r²SCAN predicts that a neutral O vacancy defect (next to 1 Ga and 3 Sc) in GaScO₃ [Cm] (30-atom cell) has a calculated largest spacing between adjacent energy levels near the Fermi level of 2.361 eV and a calculated gap between the highest occupied and lowest unoccupied levels of 2.361 eV.